compound & symmetry & theory & calculated direct gap E$_{g}$^dir [eV] & ρ [g/cm³] & E$_{compound}$ − E$_{competing}$ phases [meV per atom] \\
\hline
MgCu$_{4}$Se$_{2}$S & R-3m & HSEsol & 1.01 & 6.04 & 30 \\